Calculated properties

| formula | case | theory | remark | Si(attacked)–Br(molecule) distance [angstrom] |
|---|---|---|---|---|
| hydrogenated amorphous silicon carbon nitride (SiCN:H) with 39 at.% H (model composition Si36N22C28H54) | reaction Si-H + HBr → Si-Br + H2 of one molecule with one Si-H bond, at one 1.5 Å bond picked for a low transition state, with the attacked Si bonded to 1 H, 2 N and 1 C, and the leaving H to 1 Si, in the product | r²SCAN+rVV10 | the glass is a bond-switching model | 2.32 |